Formula, Space group, Case, Theory, Remark, Result
adatom of H on the S face on free-standing monolayer MoSSe (Janus 2H), -, -, hybrid DFT (HSE06), not checked against measurements, ΔHf(q = 0) vs H₂ gas 1.51 eV
CuBi, Pmma, "r2SCAN structure, axes b < a < c", PBEsol + Boltzmann transport with a constant mean free path, "the same calculation in r2SCAN missed its lab check; without dispersion, so weakly bound layers or chains may lie too far apart; so anisotropic that a polycrystal's value can lie far from the mean", apparent carrier conc. n_Hall at 295 K (from magnitude of avg. RH) 9.81 ×10²² cm⁻³; ratio of Hall mobility to mean free path (in nm) at 295 K 0.331 cm2/V·s
amorphous 2:1:2 indium-gallium-zinc oxide, -, "H atom (neighbours Ga at 1.68 Å (which has 4 O), Zn at 1.88 Å (3 O), In at 2.42 Å (5 O); nearest O at 2.77 and 2.79 Å) at an O vacancy holding one H (charge -1; as H on metal; the missing O was bonded to 1 In, 1 Ga and 1 Zn; nearest metals Ga at 1.9 Å, Zn at 1.9 Å, In at 2.2 Å, In at 3.5 Å and Ga at 3.5 Å)", LAK on r²SCAN geometries, "such values missed their lab check, which had only other elements; a learned potential made the glass; it may ionize in a larger cell; metals trap two of the electrons, and in HSE06 such forms are almost never as stable as charge +1", ²H QCC (C_Q) 0.058 MHz; EFG asymmetry parameter η 0.46
gas-phase dissociation CoMe(CO)3⁺ → CoMe(CO)2⁺ + CO, -, -, ωB97M-V//ωB97X-D3(BJ), not checked against measurements; far from the other functionals; the double hybrid and the other functionals disagree; a ground state's spin is unsure, dissociation energy at 0 K 1.25 eV
Mo growth on Mo(110) by thermal ALD with alternating Mo(N(CH₃)₂)4 and CH₃CH(CH₃)OH pulses, -, "doses: 10 Pa for 2 s then 100 Pa for 10 s, with 5 s purges", a mean-field microkinetic model on rev-vdW-DF2 (worse than guessing on published processes), "this model missed its lab check; the model has no sink for the precursor's carbon, so any that stays limits growth; saturation is unsure, as dense layers rebuild the surface; no growth of Mo, with solid C favoured; that may be false, as this functional puts deposition too far uphill; not yet steady", net areal density of Mo atoms added per cycle at 100 °C 0.00 atoms/nm²
Ta_Hf in a stack of (001)-oriented m-HfO₂ between (001)-oriented TaC electrodes, -, "3.3 Å from the electrode's outer plane at interface 1, in the monoclinic HfO2, at a site bonded to 1 C + 5 O, 7.5×10¹³ per cm²", DFT (PBEsol), one site in one model; the defect moves or rebonds away from this site; includes another atom's leaving its site; includes a wider rearrangement of the stack; another form of the defect shifts it differently; only its sign was checked against measurements, shift in electron barrier height (positive if the EWF increases) 0.60 eV
amorphous In-Ga-Zn oxide (In:Ga:Zn = 3:2:1), -, "12 Zn atoms, defect-free, quenched sample 2", DFT (r2SCAN), not checked against measurements; a learned potential made the glass, mean initial-state Zn 1s BE shift of the 8 atoms with 4 O nearest neighbors (vs. the overall Zn mean) 0.13 eV; mean initial-state Zn 1s BE shift of the 4 atoms with 5 O nearest neighbors (vs. the overall Zn mean) -0.25 eV
"a rearranged form of amorphous SiO2 with free OH, after adsorbing 4.1 HCl per nm²", -, 1.45 nm² cell, r²SCAN+rVV10, "a rebuilt layer, which a real surface needn't reach; from a provisional projection; one patch of a glass that a learned potential made", "initial mean ICOHP of intact O–Si backbonds, surface O later bonded to 1 added H -8.92 eV; post-modification mean ICOHP of surviving back bonds to Si at surface O bonded to 1 added H -9.21 eV"
substitutional Cl on the Al sublattice at the Σ7 (321)/[1̄11] STGB in CsCl-type RuAl, -, "solute at its minimum-energy site, area per solute 1.00 nm²", DFT (r2SCAN), -, shortest Cl-Ru distance from the solute 2.31 angstrom; shortest Cl-Al distance from the solute 2.75 angstrom; Bader charge of the chlorine solute -0.61 e; atomic volume of the Cl solute (Voronoi) 14.1 Å³
the aqueous cleavage of the Si-Si bond of SiH2-SiH2 in the ring SiH2(SiH2)5 (a cluster model of amorphous silicon) by OH⁻, -, "3 further explicit waters, etchant at 1 mol/L, associative path", ωB97M-V/C-PCM//B3LYP-D4, this method missed its lab check, "G_rel of the product complex (25 °C, reference: infinitely separated reactants) -57.3 kJ/mol"
amorphous 5:1:3 indium-gallium-zinc oxide, -, "Zn atom (bonded to 5 O; to 4 O without the defect; 2.41 Å from the defect) at interstitial H (charge -1; as a hydroxyl; nearest metals Zn at 2.4 Å, In at 2.6 Å, In at 2.7 Å, In at 2.7 Å and In at 2.8 Å)", LAK on r²SCAN geometries, "such values missed their lab check; a learned potential made the glass; it may ionize in a larger cell; metals trap two of the electrons, and in HSE06 such forms are almost never as stable as charge +1", ⁶⁷Zn quadrupole coupling constant (C_Q) 19.4 MHz
"HF adsorption complex on OH-covered amorphous InGaZnO₄, with 6.9 OH groups/nm²", -, "coverage 0.86 per nm², reacted: split into F (on Ga) and H (on O), 1 F-H bond opened", RPBE-D3//r²SCAN+rVV10, "not checked against measurements; one small patch, and a learned potential made the glass; the surface is metastable, as it has a lower form; other products may be lower", "energy of reactive adsorption from the gas phase, negative for exothermic adsorption -1.56 eV"
"Cu₂O(100) with a bridging OH density of 5.6 nm⁻², as a model of the native oxide on Cu", -, "tricarbonyl(trimethylenemethane)ruthenium adsorbed on a full inhibitor layer of 3-hexyne (bound by hexyne + H* → C6H11*; 2.8 per nm²), cell footprint 1.43 nm²", rev-vdW-DF2//r²SCAN+rVV10, not checked against measurements, non-dissociative adsorption energy (negative if bound) -0.42 eV
"Si(100)-(2×1), with one F on each dimer atom", -, "etch step (*Si)2(*SiF)Si• + NF3(g) → (*Si)2(*SiF)SiF + NF2(g) (the dangling bond taking F from NF3), 1.18 nm² cell", r²SCAN+rVV10, -, Si-F distance at the transition state (a bond that the reaction forms) 2.47 Å; fluorine–nitrogen separation in the transition state for the bond that breaks 1.57 angstrom; lower bound on the wavenumber of the unstable (imaginary) mode at the TS 427 1/cm
"chlorinated α-Al2O3(0001), with 5.1 terminal Cl and 5.1 bridging OH per nm²", -, "etch step *AlCl + *OH + HCl(g) → *AlCl-Cl + H2O(g) (HCl turning OH into H2O), simulation cell with a 1.37 nm² cross-section parallel to the surface", r²SCAN+rVV10, -, "Al-Cl separation at the saddle point (bond formed in the reaction) 2.31 angstrom; O-H separation at the saddle point (bond formed in the reaction) 1.14 angstrom; interatomic Cl-H distance in the activated complex (bond cleaved by the reaction) 1.61 angstrom; O–Al separation at the saddle point (shortest of 3 bonds broken in the reaction) 2.03 angstrom; O–Al separation at the saddle point (longest of 3 bonds broken in the reaction) 2.49 angstrom; ω_imag at the TS, lower bound on its absolute value 103 1/cm"
"Hf₀.₅Zr₀.₅O₂ + 6.25 at.% Ce (cation basis), orthorhombic Pbca, antipolar", -, "in-plane cell vectors of the polar phase's (001) plane scaled by +1% biaxial strain, own orientation of lowest energy, one special quasi-random Hf₁₅Zr₁₅Ce₂O₆₄ cell", DFT-LDA, not checked against measurements, total energy relative to the ferroelectric orthorhombic (Pca2_1) film -14.2 meV per formula unit